First-principles data

La6RuSi3 (Immm) by r2SCAN => net moment 0.00 μB/atom
NiMnF4 (Cmmm) by r²SCAN+U => net moment 0.50 μB/atom
YTeBr (Pmmn) by r²SCAN+D4 => net moment 0.00 μB/atom
Cs2RbGaF6 (Fm-3m) by r2SCAN => net moment 0.00 μB/atom
IrTeCl (C2/m) by r²SCAN+rVV10 => net moment 0.00 μB/atom
Rh4GeTe7 (R3) by optB86b-vdW => net moment 0.00 μB/atom
Gd3AlC (Pm-3m) by r2SCAN => net moment 0.00 μB/atom
LiIrF4 (I-42m) by r²SCAN+U => net moment 0.00 μB/atom
Ga2GeSe (I-42d) by r2SCAN => net moment 0.00 μB/atom
KIF4 (Pm-3m) by PBE => net moment 0.00 μB/atom
KBiHfS4 (Pmm2) by r2SCAN => net moment 0.00 μB/atom
KFePdF6 (P312) by r²SCAN+U (remark: the magnetic order is undecided) => net moment 0.33 μB/atom